Compound, Symmetry, Method, CBM effective mass [m₀]
InSbTeSSe, Pm, r2SCAN+D3(BJ), 0.20